formula, space group, functional, remark, formation enthalpy [eV/atom]
Mg2SnO4, I-42d, SevenNet-l3i5 (machine-learned potential), -, -2.1
monoclinic ordered Sn2ZnS1.5Se1.5, C2/m, SOGGA, doubtful: it includes the strain energy of another functional's geometry, -0.4
trigonal Sn6Ge5Pb, P3m1, vdW-DF-cx, doubtful: it includes the strain energy of another functional's geometry, 0.1
monoclinic W2Cr3, C2/m, optB88-vdW, doubtful: it includes the strain energy of another functional's geometry, 0.1
tetragonal Sn2RuNiLa, P4/nmm, PBEsol, -, -0.5
cubic Sr3GeS, Pm-3m, MACE-MPA-0 (machine-learned potential), -, -0.9
tetragonal Al2CoIr2FeTa2, P-4m2, MACE-MPA-0 (machine-learned potential), doubtful: it relaxed to a cell whose proportions differ from the given one's by over 8%, -0.6
tetragonal Sn2RuRhBa, P4/nmm, SCAN, -, -0.4